| crystal | symmetry | case | method | remark | net moment [μB per atom] | expt. |
|---|---|---|---|---|---|---|
| Co₂PdNi₂ (001) surface | I4/mmm, No. 139 | 8.8 Å thick film | DFT (r2SCAN) | - | 1.18 | - |
| MgCoNi2N | P4/mmm | - | hybrid DFT (HSE06) | - | 0.40 | - |
| Sr₂FeO₃Br | P4/nmm, No. 129 | - | r2SCAN+D3(BJ) | - | 0.70 | - |
| MgFeAlO4 | Imma | - | DFT (r2SCAN) | not the ground state | 0.71 | MgFeAlO4 (spinel, Fd-3m): saturation moment per atom = 0.043 μB |
| L10 CoNi | P4/mmm, No. 123 | - | mBEEF | - | 1.26 | CoNi (Fm-3m): saturation moment per atom = 1.2 μB (extrapolated to 0 K and infinite field, magnetic induction) |
| FePd₂Cu (100) surface | I4/mmm, No. 139 | 7.8 Å thick film | TASK | - | 1.04 | - |
| Mn2GeSe4 | I-42m | - | DFT (LDA) | not the ground state | 1.41 | - |
| BaCo₂F₆ | P3̄1m, No. 162 | - | DFT (r2SCAN) | - | 0.67 | - |
| VPtSe₃Te | Pm, No. 6 | 2D form, 1 layer thick | HSE03 | - | 0.17 | - |
| Fe2Al | I4/mmm | (100) surface, 7.2 Å film | DFT-PBEsol | - | 1.49 | - |
| MgNbCo₂ (110) surface | P4/mmm, No. 123 | 4.3 Å thick film | DFT-PBEsol | - | 0.00 | - |
| TiMnAl₂ | P4/mmm, No. 123 | - | DFT-PBEsol | - | 0.60 | - |